Simulation summary

When SrIr2SiAs (I4mm, tetragonal) is calculated with r2SCAN meta-GGA, the As 4p electron count per atom (filled states) is 3.7 and the EF-referenced center of mass of the occupied As 4p partial DOS is -4.98 eV.

We ran r2SCAN+rVV10 on B2 lead(II) telluride and found that its Pb 6s electron count per atom (filled states) is 2.0, its EF-referenced center of mass of the occupied Pb 6s partial DOS is -7.85 eV, its Pb 6p electron count per atom (filled states) is 1.7, its Te 5s electron count per atom (filled states) is 1.8, its EF-referenced center of mass of the occupied Te 5s partial DOS is -10.58 eV and its Te 5p electron count per atom (filled states) is 4.4.

We ran r2SCAN meta-GGA on Ti2PtGa2 (P4/mbm) and found that its Ti 3d electron count per atom (filled states) is 2.9, its EF-referenced center of mass of the occupied Ti 3d partial DOS is -1.65 eV, its Pt 5d electron count per atom (filled states) is 8.9, its EF-referenced center of mass of the occupied Pt 5d partial DOS is -3.87 eV, its Ga 4s electron count per atom (filled states) is 1.1 and its EF-referenced center of mass of the occupied Ga 4s partial DOS is -7.34 eV.

When ordered Ni3Ge0.5Si0.5 (P4/mmm, tetragonal) is calculated with r2SCAN meta-GGA, the Ni 3d electron count per atom (filled states) is 8.9, the EF-referenced center of mass of the occupied Ni 3d partial DOS is -2.09 eV, the Ge 4s electron count per atom (filled states) is 1.5, the EF-referenced center of mass of the occupied Ge 4s partial DOS is -9.81 eV, the Ge 4p electron count per atom (filled states) is 3.0 and the EF-referenced center of mass of the occupied Ge 4p partial DOS is -5.00 eV.

We ran r2SCAN meta-GGA on La4AgGa2 (R-3m, rhombohedral) and found that its La 5d electron count per atom (filled states) is 2.1, its EF-referenced center of mass of the occupied La 5d partial DOS is -1.46 eV, its La 4f electron count per atom (filled states) is 0.1, its EF-referenced center of mass of the occupied La 4f partial DOS is -0.93 eV, its Ag 4d electron count per atom (filled states) is 9.7 and its EF-referenced center of mass of the occupied Ag 4d partial DOS is -4.93 eV.

When Tl2TiF6 (P-3m1, trigonal) is calculated with r2SCAN meta-GGA, the Tl 6s electron count per atom (filled states) is 1.9, the Tl 6s-band center vs. VBM (occupied states) is -1.25 eV, the Tl 6p electron count per atom (filled states) is 0.4, the Tl 6p-band center vs. VBM (occupied states) is -3.06 eV, the Ti 3d electron count per atom (filled states) is 1.7 and the Ti 3d-band center vs. VBM (occupied states) is -3.77 eV.

When La4Pd12Sn (Im-3m, cubic) is calculated with r2SCAN meta-GGA, the La 5d electron count per atom (filled states) is 2.0, the EF-referenced center of mass of the occupied La 5d partial DOS is -3.21 eV, the La 4f electron count per atom (filled states) is 0.2, the EF-referenced center of mass of the occupied La 4f partial DOS is -2.71 eV, the Pd 4d electron count per atom (filled states) is 9.3 and the EF-referenced center of mass of the occupied Pd 4d partial DOS is -3.17 eV.

We ran r2SCAN meta-GGA on Ca2Cu4Sn3Ge (P-4m2, tetragonal) and found that its Cu 3d electron count per atom (filled states) is 9.7, its EF-referenced center of mass of the occupied Cu 3d partial DOS is -3.31 eV, its Sn 5s electron count per atom (filled states) is 1.6, its EF-referenced center of mass of the occupied Sn 5s partial DOS is -7.54 eV, its Sn 5p electron count per atom (filled states) is 3.4 and its EF-referenced center of mass of the occupied Sn 5p partial DOS is -2.73 eV.

When BaZnAsF (P4/nmm, tetragonal) is calculated with r2SCAN meta-GGA, the As 4p electron count per atom (filled states) is 4.7, the As 4p-band center vs. VBM (occupied states) is -2.21 eV, the F 2p electron count per atom (filled states) is 5.7 and the F 2p-band center vs. VBM (occupied states) is -5.60 eV.

When SrAu6Zn (P4/mmm, tetragonal) is calculated with r2SCAN meta-GGA, the Au 5d electron count per atom (filled states) is 9.8, the EF-referenced center of mass of the occupied Au 5d partial DOS is -4.53 eV, the Zn 3d electron count per atom (filled states) is 10 and the EF-referenced center of mass of the occupied Zn 3d partial DOS is -7.76 eV.

When ZrCo4Ag (F-43m, cubic) is calculated with r2SCAN meta-GGA, the Zr 4d electron count per atom (filled states) is 3.3, the EF-referenced center of mass of the occupied Zr 4d partial DOS is -2.67 eV, the Co 3d electron count per atom (filled states) is 7.8, the EF-referenced center of mass of the occupied Co 3d partial DOS is -2.73 eV, the Ag 4d electron count per atom (filled states) is 9.7 and the EF-referenced center of mass of the occupied Ag 4d partial DOS is -5.36 eV.

When C6H11O5N (P1, triclinic) is calculated with r2SCAN+rVV10, the C 2p electron count per atom (filled states) is 2.5, the C 2p-band center vs. VBM (occupied states) is -5.27 eV, the H 1s electron count per atom (filled states) is 0.6, the H 1s-band center vs. VBM (occupied states) is -5.78 eV, the O 2p electron count per atom (filled states) is 4.8 and the O 2p-band center vs. VBM (occupied states) is -3.15 eV.

When Nb6CoAl (Pm-3, cubic) is calculated with r2SCAN meta-GGA, the Nb 4d electron count per atom (filled states) is 4.3, the EF-referenced center of mass of the occupied Nb 4d partial DOS is -2.05 eV, the Co 3d electron count per atom (filled states) is 7.7, the EF-referenced center of mass of the occupied Co 3d partial DOS is -2.21 eV, the Al 3p electron count per atom (filled states) is 2.2 and the EF-referenced center of mass of the occupied Al 3p partial DOS is -2.69 eV.

When Hf2MnIr (Fm-3m) is calculated with r2SCAN meta-GGA, the Hf 5d electron count per atom (filled states) is 3.0, the EF-referenced center of mass of the occupied Hf 5d partial DOS is -3.08 eV, the Mn 3d electron count per atom (filled states) is 6.0, the EF-referenced center of mass of the occupied Mn 3d partial DOS is -1.45 eV, the Ir 5d electron count per atom (filled states) is 7.8 and the EF-referenced center of mass of the occupied Ir 5d partial DOS is -4.07 eV.

We ran r2SCAN meta-GGA on Zr2Ni3Ir3 (Pmmm) and found that its Zr 4d electron count per atom (filled states) is 3.1, its EF-referenced center of mass of the occupied Zr 4d partial DOS is -3.21 eV, its Ni 3d electron count per atom (filled states) is 8.8, its EF-referenced center of mass of the occupied Ni 3d partial DOS is -1.93 eV, its Ir 5d electron count per atom (filled states) is 8.0 and its EF-referenced center of mass of the occupied Ir 5d partial DOS is -3.01 eV.

We ran r2SCAN meta-GGA on Nd3Ni2Sn7 (Cmmm, orthorhombic) and found that its Nd 5d electron count per atom (filled states) is 2.3, its EF-referenced center of mass of the occupied Nd 5d partial DOS is -2.42 eV, its Ni 3d electron count per atom (filled states) is 9.0, its EF-referenced center of mass of the occupied Ni 3d partial DOS is -2.23 eV, its Sn 5s electron count per atom (filled states) is 1.4 and its EF-referenced center of mass of the occupied Sn 5s partial DOS is -7.62 eV.